Calculated properties

formula  case  method  remark  result
the reaction HCOOH* → HCO* + OH* on Ru(0001) precovered with 1.3 dmbd per nm²  1.59 nm² cell, dmbd: 2,3-dimethylbutadiene  r²SCAN+rVV10//rev-vdW-DF2  the same calculation in rev-vdW-DF2 missed its lab check on clean surfaces' barriers  reaction barrier measured from the adsorbed reactant 0.13 eV
H<sub>2</sub>O<sub>2</sub>* → 2 OH* on Cl-precovered Rh(111) (6.0 Cl/nm²)  simulation cell of 1.01 nm² in the surface plane  optB88-vdW//rev-vdW-DF2  the same calculation in rev-vdW-DF2 missed its lab check on clean surfaces' barriers; an adsorbed state may be short-lived; the saddle has no imaginary mode on a rigid slab; the saddle is mainly another motion than the bond's breaking  reaction barrier measured from the adsorbed reactant 0.08 eV
the reaction Si2H6* → SiH3SiH2* + H* on Si-terminated C54-TiSi2(111) precovered with 3.9 (Cp) per nm²  1.82 nm² cell  rev-vdW-DF2  this method missed its lab check on clean surfaces' barriers; the layer has a lower arrangement that the search missed; the saddle has no imaginary mode on a rigid slab; getting through the layer probably has a higher barrier  reaction barrier measured from the adsorbed reactant 0.73 eV; TS energy vs. gas-phase reactant 0.39 eV
reaction Al(Me-amd)(C2H5)* → Al(C2H5)* + Me-amd* on Al/Cu-terminated θ-CuAl2(101)  Me-amd: N,N'-dimethylacetamidinate  RPBE//rev-vdW-DF2  DFT didn't follow the whole path  reaction barrier measured from the adsorbed reactant 0.71 eV